First-principles data

formula & space group & case & method & volume [Å³ per atom] \\
\hline
Al$_{3}$NiCuPt$_{3}$ & I4mm, tetragonal & ε$_{biax}$ = +2% in the (100) plane & r2SCAN & 14 \\
Ga$_{4}$Ni$_{5}$Mn & P4/mmm, tetragonal & at 10 GPa & PBEsol & 11 \\